Simulation summary

According to r²SCAN, Sr2Pd2Al (C2/c) has a closest Pd–Al contact distance of 2.55 Å and a closest Sr–Pd contact distance of 3.19 Å. At the r²SCAN level, Ru4 Sc1 Sn3 (I4/mmm) shows a ⟨ε2^inter⟩ (800–2500 nm) of 9.7. According to r2SCAN+U+rVV10, In2CrTiF8 (P-1) has a C24 of 6.0 GPa, a C25 of -0.5 GPa, a C26 of 0.4 GPa, a C34 of -10.8 GPa, a C35 of 2.3 GPa and a C36 of 1.2 GPa. At the r2SCAN+rVV10 level, In1 S2 Sb1 Se1 (P21/m) shows a m*_DOS,h of 1.8 m0, a 300 K effective density of valence-band states NV of 5.8e+19 cm^-3 and an energy separation between the two highest valence bands of 0.00 eV. According to r²SCAN, Hf1 Mo5 (Cmmm) has a mean Bader atomic volume of hafnium of 13.6 Å3 and a mean Bader atomic volume of molybdenum of 16.9 Å3. According to r²SCAN, Ir1 Sn1 Y3 (Cmcm) has a real part ε1 of the complex permittivity for 633 nm light of 0.54 and an Im(ε) at 633 nm of 18. According to r²SCAN, Cu2 In9 Sr3 (Immm) has a closest Cu–In contact distance of 2.71 Å, a distance between nearest indium atoms of 2.92 Å and a closest Sr–In contact distance of 3.47 Å. At the r2SCAN shifted to the HSE06 gap level, F5 Pb1 Ru1 (C2/c) shows a long-wavelength index of refraction of 1.70, a clamped-ion dielectric permittivity ε(∞) of 2.90, an optical constant n at 589 nm of 1.74, a long-wavelength Δn of 0.050, a 589 nm birefringence of 0.059 and an E_onset (direct absorption, α = 1/μm) of 3.62 eV. At the r²SCAN level, Al4 Au2 Sr3 (C2/m) shows a density of states at the Fermi level of 0.48 per eV per atom. At the r²SCAN level, ordered FeAs0.5P1.5 (Pm) shows a rate of change of the band gap with pressure of 4.4 meV/GPa, a theoretical volume deformation potential of the band gap aV of -0.77 eV, a theoretical direct-gap volume deformation potential aV of -1.38 eV and a bulk modulus (K) of 174 GPa. According to r²SCAN, Au4 Ge1 La2 Zn3 (P-4m2) has an electron occupation of the 3d subshell per zinc atom of 10, a Zn 3d-band center vs. EF (occupied states) of -7.53 eV, an electron occupation of the 4s subshell per germanium atom of 1.6, a Ge 4s-band center vs. EF (occupied states) of -8.84 eV, an electron occupation of the 4p subshell per germanium atom of 3.2 and a Ge 4p-band center vs. EF (occupied states) of -3.37 eV. According to r2SCAN+rVV10, C2H7N4SBr (P-1) has an electron band mass of 6.90 m0.